Calculated properties

Crystal, Space group, System, Functional, Result, lab value
YIn2Al2N5, Cm, -, PBE, direction-averaged hole mass mh (harmonic mean) 1.567 mₑ, -
hexagonal hafnium niobium phosphide (HfNbP₂), P6̄m2, uniaxially strained by +1.5% along [11̄00], PBE, DOS within ~0.2 eV of EF 0.420 states/eV per atom, -
cubic LaTiO3, Pm-3m, -, LAK, DOS within ~0.2 eV of EF 0.423 states/eV per atom, -
tetragonal magnesium oxide (MgO), P4₂/mnm, uniaxially strained by +1% along [001], GW (G0W0 from PBEsol), computed band gap 5.63 eV, "unstrained MgO (Fm-3m): band gap = 7.7 eV (direct, optical)"